| Crystal | Case | Functional | Remark | Fraction of the surface covered by the molecules' van der Waals spheres | Diameter of the widest opening [Å] | Mean height of the molecules' top atoms above the surface [Å] |
|---|---|---|---|---|---|---|
| clean Ru(10-10) | inhibitor layer of (dimethylamino)trimethylsilane (bound by SiMe3(NMe2) → SiC5H14N* + ½ H2), A = 0.92 nm², θ = 1.1 molecules nm⁻² | r2SCAN+rVV10 | - | 0.48 | 4.4 | 5.0 |
| clean c-TaN(100), distorted | inhibitor layer of 3-hexyne (bound by hexyne → C6H9* + ½ H2), A = 1.54 nm², θ = 0.6 molecules nm⁻² | r2SCAN+rVV10 | its electronic state is in doubt | 0.24 | 9.5 | 3.9 |